First-principles data

According to DFT (PBE), the (10-10) face of alpha-zirconium [P63/mmc] (13.8 Å thin film) (remark: doubtful: it includes the strain energy of another functional's geometry) has a surface energy of 1.66 J/m2. Experiment gives Zr (α (hcp), P63/mmc) a mean surface energy of 1.9 J/m².
At the PET-MAD-S 1.6 (machine-learned potential) level, the (11-20) face of rhombohedral ordered In0.5Al0.5Sb [R3m] (4.5 Å thin film) shows a surface energy of 0.46 J/m2.
According to DFT-LDA, the (110) face of rock-salt sodium chloride [Fm-3m] (8.0 Å thin film) (remark: doubtful: it includes the strain energy of another functional's geometry) has a surface energy of 0.41 J/m2. In experiments on NaCl (Fm-3m), the surface energy is 0.3 J/m² (single crystal).
At the DFT (PBEsol) level, the (10-11) surface of ReFe3 [P63/mmc] (8.8 Å film) (remark: doubtful) shows a surface energy of 3.89 J/m2.
At the MACE-MPA-0+D3(BJ) (machine-learned potential) level, the (11-20) surface of MgZnPI [P3m1] (4.3 Å film) shows a surface energy of 0.43 J/m2.
At the rigid-ion Morse (force field) level, the (010) face of orthorhombic Zn2SiO4 (zinc silicate) [Pbam] (14.0 Å thin film) shows a surface energy of 1.62 J/m2.
According to r2SCAN meta-GGA, the (100) face of tetragonal GaAl2N2As [I-4m2] (6.8 Å thin film) (remark: doubtful: it includes the strain energy of another functional's geometry) has a surface energy of 0.95 J/m2.
At the DFT (PBE) level, the (100) face of monoclinic MgSiO3 (magnesium metasilicate) [C2/m] (20.8 Å thin film) shows a surface energy of 0.92 J/m2.
At the DFT (PBEsol) level, the (001) face of tetragonal NbS2 (niobium disulfide) [P42/mnm] (9.9 Å thin film) shows a surface energy of 0.94 J/m2.
At the DFT (PBE) level, the (11-20) face of trigonal Sn2GePb [P3m1] (6.9 Å thin film) shows a surface energy of 0.23 J/m2.
According to DFT (PBE), the (001) surface of FeB-type TiSi [Pnma] (7.5 Å film) has a surface energy of 2.41 J/m2.
According to DFT (PBEsol), the (001) face of rock-salt scandium nitride (13.4 Å thin film) has a surface energy of 1.35 J/m2.
According to DFT (PBEsol), the (001) face of orthorhombic Ta2TiC3 [Immm] (18.8 Å thin film) (remark: doubtful: it includes the strain energy of another functional's geometry) has a surface energy of 4.11 J/m2.
According to AM05, the (010) face of monoclinic Ba2BiTaO6 [C2/m] (12.1 Å thin film) (remark: doubtful: it includes the strain energy of another functional's geometry) has a surface energy of 0.74 J/m2.
At the DFT (PBE) level, the (10-10) face of trigonal AlGa2N3 [P-3m1] (5.2 Å thin film) shows a surface energy of 2.50 J/m2.
At the DFT (PBEsol) level, the (010) surface of GeSiO4 [Pmn21] (17.3 Å film) shows a surface energy of 0.89 J/m2.